Calculated properties

crystal & space group & case & functional & remark & result \\
\hline
elementary step MoCl$_4$* → MoCl$_3$* + Cl* on Al-covered Mo(110) with 14.3 preadsorbed Al atoms per nm² & - & in-plane cell area 1.12 nm² & harmonic transition-state theory on optB88-vdW//rev-vdW-DF2 & the same calculation in rev-vdW-DF2 missed its lab check on clean surfaces' barriers; may be too fast, as any rise to the separated fragments isn't counted; further bonds break past the saddle & log10 of the reaction probability per gas-surface collision at 300 °C 0.0 \\
wurtzite AlN & - & Be–C complex ($\mathrm{Be_{Al}}$–$\mathrm{C_{N}}$), charge -1, spin 1/2, about C3v symmetry, nucleus: Al with 4 N at 1.89 to 1.90 Å, 4.79 Å from the atom with the most spin, mean of 3 alike & HSE06 & the isotropic part lacks core polarization & isotropic component of the aluminum-27 hyperfine interaction 7.72 MHz; b(²⁷Al) = (A$_∥$ − A$_{iso}$)/2 1.03 MHz \\
hydroxylated m-HfO$_2$($\bar{1}$11) with 2.3 terminal and 2.3 bridging OH groups per nm² & - & band of the antisymmetric N-C stretch of CH3 bonded to N (one mode per cell) at the reacting site after the step O-H* + SiMe2(NMe2)2 → O-SiMe2(NMe2)* + HNMe2, in-plane cell area of 1.3 nm² & PBEsol & the product may have lower forms & ⟨d⟩ of the stretching bonds 1.480 Å \\
oxygen vacancy (V_O) in the vicinity of the HfSiO$_4$/Si(001) interface & - & depth 5.6 Å in a-HfSiO$_4$ from interface 1, top Si(001) face/HfSiO$_4$, site bound to 1 Si and 1 Hf & HSE06 & one site in one model; this method missed its lab check & isotropic hyperfine coupling constant A$_{iso}$ of the 29Si nucleus with the most spin density, charge state +1 -837.8 MHz \\
bare β-Si3N4(0001) & - & N atom (in C10H29N5Ta; bonded to 2 C and Ta, and to Si of the surface; N-C 1.50 to 1.51 Å, N-Ta 2.25 Å, N-surface Si 1.84 Å) of reacted Ta(NMe2)5 (split into C8H23N4Ta (on N and Si), H (on N) and C2H6N (on Si)), coverage 0.67 per nm² & r2SCAN on r2SCAN+rVV10 geometries & the surface is metastable, as it has a lower form; other products may be lower & ground-state Bader charge of N -1.47 e; q$_{Bader}$(N) with the core hole (hole charge included) -1.31 e; number of electrons gained by the adsorbate on core-hole formation from Bader analysis, which overestimates the charge transfer 0.20 \\
monoclinic ZrO2 & P21/c & Ga on Zr's site next to Ga on Zr's site, charge -1, spin 1/2, about C1 symmetry, nucleus: Zr with 7 O at 2.03 to 2.29 Å, 2.2 Å from the atom with the most spin & DD-PBE0 on HSE06 geometries & this charge is never the stable one; the isotropic part is numerically unsure by about 3 MHz; the isotropic part lacks core polarization & isotropic hyperfine parameter a for zirconium-91 2.31 MHz \\
normal spinel MgAl$_2$O$_4$ & - & Gd on the Al site ($\mathrm{Gd_{Al}}$), μ$_i$ = μ$_i$(pure element) for every species & r2SCAN with HSE06 band edges & not converged with the cell's size; the guest's 4f shell is frozen; not checked against measurements & formation energy (E$_F$ = E$_g$/2) 1.68 eV; stable charge state q at midgap E$_F$ 0.00 e \\
Si-Ge bond breaking by F⁻(aq) in SiGe modeled as a SiF$_3$-Ge(SiH$_3$)$_3$ cluster & - & associative attack at 1 molar etchant, with 3 more water molecules included explicitly & ωB97M-V/SMD//B3LYP-D4 & this method missed its lab check; the change with temperature is unreliable; rough, as its top isn't a saddle; ωB97M-V's barriers for Ge and SiGe are far above those from measured etch rates & ΔG‡ at 80 °C (maximum rise in G from the reactants or any prior minimum) 36.7 kJ mol⁻¹; lg(k/s⁻¹) per bond from Eyring theory at 80 °C and c(etchant) = 1 mol/L 7.4 \\
TiSi & Pnma & Zn diffusion by exchange with a vacancy, substituting for Si, with an Si vacancy partner, cell setting b < c < a & r2SCAN & - & QTAIM (Bader) net atomic charge of Zn at the saddle point -1.02 e; magnetic moment of Zn at the transition state 0.01 μ_B; defect relaxation volume in the saddle-point configuration 7.8 Å³; minimum Zn-Si distance at the transition state 2.37 Å; minimum Zn-Ti distance at the transition state 2.58 Å \\
N-doped Pca2₁ Hf$_{0.5}$Zr$_{0.5}$O$_2$ with N substituting on 3.12% of the anion sublattice and compensating O vacancies on 1.56% of O sites & - & (111) film with ε$_{xx}$ = ε$_{yy}$ = -2% in the film plane, one quasirandom Hf$_{16}$Zr$_{16}$O$_{61}$N$_2$ supercell, monodomain, index 1 for the long axis, index 3 for the polarization direction relative to fluorite & r2SCAN+rVV10 & not checked against measurements & piezoelectric coefficient e$_{33}$ -1.51 C m⁻²; piezoelectric coefficient e$_{31}$ -0.95 C m⁻²; piezoelectric coefficient e$_{32}$ -1.57 C m⁻²; piezoelectric coefficient e$_{15}$ -0.07 C m⁻²; piezoelectric coefficient e$_{24}$ 0.74 C m⁻² \\
V$_2$AlC & P6$_3$/mmc & MAX phase, [10$\bar{1}$0] uniaxial tension, transverse stresses relaxed & RPBE & - & true tensile stress at 1% strain 2.82 GPa; true tensile stress at 2.5% strain 6.82 GPa; true tensile stress at 5% strain 12.7 GPa; true tensile stress at 7.5% strain 17.6 GPa; true tensile stress at 10% strain 21.3 GPa; true tensile stress at 12.5% strain 23.9 GPa \\
the reaction SiFCH3* → CH3* + SiF* on Mo/Si-terminated tetragonal MoSi2(110) & - & - & r2SCAN+rVV10//rev-vdW-DF2 & not checked against measurements & reaction energy with each species adsorbed separately 0.34 eV \\
R3m-phase InGaZnO$_4$ doped on the Ga site at Re/(Re + Ga) = 11.1 at.% (1.4×10²¹ Re atoms/cm³) & - & periodically doped crystal, Ga and Zn segregated by layer, neutral dopants in a C$_s$ configuration, cell held at the pristine r2SCAN size and shape, no spin-orbit interaction & HSE06 on r2SCAN geometries & not checked against measurements; another form is close in energy, and other methods may prefer it & mag. moment/dopant 4 μ_B; spin magnetic moment at the Re site 2.92 μ_B; magnetic moment μ$_{NN}$ on the neighbors of Re 0.34 μ_B \\
reaction Ru(C2H5)Cp(CO)2* → Ru(CH3CH)Cp(CO)2* + H* on Ru(0001) precovered with 10.1 O per nm² & - & in-plane cell area 1.59 nm² & r2SCAN+rVV10//rev-vdW-DF2 & the same calculation in rev-vdW-DF2 missed its lab check on clean surfaces' barriers; the barrier may be too high, as the path starts above the reactants' lowest state & forward activation barrier from the adsorbed reactant 1.28 eV \\
aqueous cleavage of the Si-O bond of Si(CH$_2$NH$_2$)(OH)$_2$-OSiH$_3$ (a cluster model of a low-k film or a silane's monolayer) by H$_3$PO$_4$ & - & associative attack at 1 molar etchant, with 3 more water molecules included explicitly & ωB97M-V/C-PCM//B3LYP-D4 & this method missed its lab check; the change with temperature is unreliable & lg(k/s⁻¹) per bond from Eyring theory at 80 °C and c(etchant) = 1 mol/L 5.1; lg(k/s⁻¹) per bond from Eyring theory at 160 °C and c(etchant) = 1 mol/L 6.4 \\
h-BN & P63/mmc & C on N's site next to Mg on B's site, at the measured lattice, charge +1, spin 1/2, about Cs symmetry, nucleus: Mg with 3 N at 2.01 to 2.10 Å and 1 C at 2.10 Å, part of the defect, 2.01 Å from the atom with the most spin & r2SCAN on HSE06 geometries & - & magnesium-25 quadrupole coupling constant eQV_zz/h -13.3 MHz; Voronoi atomic spin population ρ 0.014 electrons \\
the reaction AlH3(N(CH3)3)* → AlH3* + N(CH3)3* on Al-terminated θ-CuAl2(001) precovered with 3.3 (Cp) per nm² & - & 1.83 nm² cell & harmonic transition-state theory on RPBE//rev-vdW-DF2 & the surface itself rearranges; an adsorbed state may be short-lived; the barrier may be far too high, as the path may not begin at the reactant's lowest pose; the saddle has no imaginary mode on a rigid slab; the layer rearranges into a higher form than its reference, and a lower one may exist; the search may have missed a lower arrangement of the layer; may be too fast, as any rise to the separated fragments isn't counted; the reactant is unbound in this method, so this means little & base-10 logarithm of the forward reaction rate constant in s⁻¹ at 200 °C -0.7; base-10 logarithm of the forward reaction rate constant in s⁻¹ at 300 °C 1.8; base-10 logarithm of the forward reaction rate constant in s⁻¹ at 400 °C 3.5 \\
interstitially incorporated Al in amorphous GeS$_2$ & - & E$_F$ at midgap & PBEsol on r2SCAN geometries & not checked against measurements; a learned potential made the glass; the cell was lower at charge 0, which isn't counted; the guest binds to a flaw of the glass in some cells & minimum-energy charge state q 1 e \\
clean W(110) surface after addition of 21.2 H/nm² & - & recoil ejection of WH from the surface, outward-normal kick to the whole WH group incl. shared ligands, 10 W-W, 3 W-H and 1 H-W bonds to the surface, W 1.21 Å below the highest atom, 0.85 nm² cell, 0 K, single trajectory at 10.95 eV recoil, departing fragment = kicked atoms plus ligands still attached, minus any that broke away & r2SCAN molecular dynamics & - & restoring force acting on the outgoing fragment, t = 16.19 fs 3.50 eV/Å; restoring force acting on the outgoing fragment, t = 33.79 fs 3.70 eV/Å; restoring force acting on the outgoing fragment, t = 51.39 fs 3.01 eV/Å; restoring force acting on the outgoing fragment, t = 73.39 fs 3.35 eV/Å; restoring force acting on the outgoing fragment, t = 97.59 fs 3.47 eV/Å; restoring force acting on the outgoing fragment, t = 134.99 fs 3.18 eV/Å \\
Hg-substituted InSb (F-43m, 3.12% Hg occupancy on the In site, 4.5×10²⁰ cm⁻³) & - & neutral dopant repeated periodically, cell clamped at the dopant-free r2SCAN+rVV10 lattice, SO coupling ignored & LAK on r2SCAN geometries & not checked against measurements & distance of the Fermi level below the top of the valence band when as many holes are added to the undoped host's rigid bands 0.198 eV; rigid-band density of states at the Fermi level of the undoped host at the same hole concentration 3.6e+21 per eV per cm³ \\
reaction SiH3Cl* → SiH3* + Cl* on Si-terminated C54-TiSi2(111) precovered with 3.9 (Cp) per nm² & - & in-plane cell area 1.82 nm² & rev-vdW-DF2 & this method missed its lab check on clean surfaces' barriers; the layer has a lower arrangement that the search missed; the surface itself rearranges; DFT didn't follow the whole path; the clean surface's value is doubtful; the clean surface's cell may differ in width; it binds differently on the clean surface & transition-state energy relative to that on the clean surface, both referenced to the gas phase 0.79 eV \\
amorphous In-Ga-Zn oxide (In:Ga:Zn = 10:1:1) & - & Zn atom (neighbours O at 1.96, 2.04, 2.08, 2.22 and 2.26 Å; nearest metal In at 2.99 Å; 1.74 Å from the defect) at an O vacancy (charge +2; the missing O was bonded to 2 In and 1 Zn; nearest metals Zn at 1.7 Å, In at 2.5 Å, In at 2.6 Å, In at 3.4 Å and In at 3.5 Å) & r2SCAN ΔSCF & not checked against measurements; a learned potential made the glass; without the cell's charged background, about 0.2 eV higher per unit of positive charge & E$_B$(Zn 2p) − ⟨E$_B$(Zn 2p, defect-free film)⟩ 0.63 eV \\
amorphous indium gallium oxide with an atomic In:Ga ratio of 1:2 & - & Ga atom (bonded to 4 O; 3.83 Å from the defect) at an O vacancy (charge 0; the missing O was bonded to 1 In and 2 Ga; nearest metals In at 1.6 Å, Ga at 1.7 Å, Ga at 2.4 Å, Ga at 3.2 Å and Ga at 3.7 Å) & LAK on r2SCAN geometries & such values missed their lab check; a learned potential made the glass & C_Q(⁷¹Ga) -10.2 MHz \\
gaseous InEt & - & name: ethylindium & binary-encounter-Bethe (BEB) theory on G0W0 levels//ωB97X-D3(BJ) & not checked against measurements & total electron ionization cross section at 8 eV 0.237 Å²; total electron ionization cross section at 10 eV 0.891 Å²; total electron ionization cross section at 12 eV 1.51 Å²; total electron ionization cross section at 15 eV 2.97 Å²; total electron ionization cross section at 20 eV 5.41 Å²; total electron ionization cross section at 30 eV 8.62 Å² \\
gas-phase dissociation La(OH)(OiPr)2⁻ → La(OiPr)2⁻ + OH & - & - & ωB97M-V//ωB97X-D3(BJ) & not checked against measurements & ΔE$_{diss}$(0 K) 4.85 eV \\
P42/nmc tetragonal ZrO$_2$ containing 3.12% barium and 3.12% molybdenum on the metal sites & - & no applied stress, one SQS realization with cell contents Zr$_{30}$BaMoO$_{64}$ & PBEsol & not checked against measurements & mean electronic dielectric constant 5.59 \\
MoC & P-6m2 & F trapped at a vacancy of C, F next to 6 Mo and 8 C, including the vacancy's formation, F taken from HF with release of H2, removed C referred to the pure element & r2SCAN & not checked against measurements & solution energy E$_{sol}$ excluding zero-point energy 2.06 eV; solution energy E$_{sol}$ including zero-point energy 2.01 eV \\
CdTe & F$\bar{4}$3m & pure shear stress on the (110) plane in the [001] direction & PBEsol & - & true shear stress τ at γ = 21% 4.17 GPa; true shear stress τ at γ = 24.5% 4.73 GPa; true shear stress τ at γ = 25.4% 4.72 GPa \\
aqueous cleavage of the Si-H bond of Si(OH)-H on an edge of a ten-atom cage cut from silicon and capped with H, as on a (100) face (a cluster model of silicon) by acid hydrolysis with H3O⁺ & - & 3 additional explicit water molecules, 1 M etchant, direct pathway without adduct formation & PBE0-D3(BJ)/SMD//B3LYP-D4 & this method missed its lab check; the change with temperature is unreliable; probably too high, as the hydronium must stay beside the bond & lg(k/s⁻¹) per bond from Eyring theory at 80 °C and c(etchant) = 1 mol/L -5.2; lg(k/s⁻¹) per bond from Eyring theory at 160 °C and c(etchant) = 1 mol/L -3.5 \\
NiSi2 & Fm-3m & dissolved Au, rich limits set by the pure elements or spontaneous vacancies, ignoring other compounds & RPBE on r2SCAN geometries & the same calculation in r2SCAN missed its lab check & equilibrium activation energy for diffusion by the Si vacancy mechanism, relative to its most stable site (Ni-rich limit) 1.46 eV; equilibrium activation energy for diffusion by the Si vacancy mechanism, relative to its most stable site (Si-rich limit) 1.93 eV \\
a-InGaZnO$_4$ & - & reaction Zn-O + H2 → Zn-H + H-O of one molecule with one Zn-O bond, for cleavage of one typical 2.06 Å bond between the Zn under attack (bound to 5 O) and the departing O (bound to 2 Zn and 2 In, at 84°, 115° and 138° to that bond) & r2SCAN+rVV10 & barely checked against measurements; a learned potential made the glass; probably about 0.2 eV too low, to judge by coupled cluster on molecules; the search is unsure in glasses with a metal; reducing the cations instead may be far more favourable & transition-state energy relative to the gas-phase molecule and pristine glass 1.46 eV; E$_a$ (from the molecule's lowest state next to the bond) 0.95 eV \\
H⁺ release from [Bi(C$_6$H$_5$N$_3$)(H$_2$O)$_7$]³⁺ to form [Bi(C$_6$H$_5$N$_3$)(OH)(H$_2$O)$_6$]²⁺ in aqueous solution & - & ligand, in any protonation state: benzotriazole & r2SCAN-D4/SMD//B3LYP-D4 with 12 explicit outer waters & the same calculation in ωB97M-V/SMD missed its lab check; the method's mean absolute error on like measurements is 2.6 log units & pK_a at 25 °C -0.7 \\